r2SCAN + Landauer transport predicts that interstitial B at the Σ11 (113)[1-10] symmetric tilt grain boundary in L12 Al3Sc (solute coverage of 0.9 nm⁻²) (remark: this method missed its lab check on pure metals' clean boundaries; may not be converged) has an added area-specific resistance vs. the undoped boundary of -0.22 fΩ m², an areal resistance of 1.52 fΩ m², an average reflection probability R of 46.5 % and a specific Landauer conductance (per unit area) of 0.3064 ×10¹⁵ S/m².
CCSD(T)//ωB97X-D3(BJ) predicts that dissociative electron attachment to gas-phase SiH producing Si⁻ and H (remark: not checked against measurements) has a 0 K thermochemical limit for the reaction of 1.64 eV.
TASK predicts that an O vacancy with added N near the interface of amorphous HfO2 on amorphous InGa3Zn2O8 (0.2 Å into the amorphous HfO2 from interface 1) (remark: one site in one model; the glass itself may hold the carrier; includes a wider rearrangement of the stack; the same calculation in HSE06 missed its lab check) has a thermodynamic charge-state transition energy (+3/+2) measured from the valence band top of amorphous InGa3Zn2O8 of 2.38 eV and a thermodynamic charge-state transition energy (+2/-1) measured from the valence band top of amorphous InGa3Zn2O8 of 2.25 eV.
r2SCAN ΔSCF on r2SCAN+rVV10 geometries predicts that an O atom (in CH3O3S; bonded to S, and to Ru of the surface; one of 3 alike) of reacted MeSO3H (split into CH3O3S (on Ru) and H (on O)) on Ru(0001)-p(2×2)-O (θ = 1/4, hcp sites) (adsorbate coverage of 0.99 per nm²) (remark: its lab check passed, but had no case like this; other products may be lower) has an O 1s binding energy (referenced to the Fermi level, calibrated to one measured line) of 532.20 eV.